DFT results

| Formula | Symmetry | Functional | Remark | Energy relative to the composition-weighted average of MgK2ZnF6 and MgK2ZnH6 in their Fm-3m forms [meV per atom] |
|---|---|---|---|---|
| MgK2ZnH4F2 | I4/mmm | PBEsol+D3(BJ) | doubtful: the cell and its end members may not have kept one structure | -0.525 |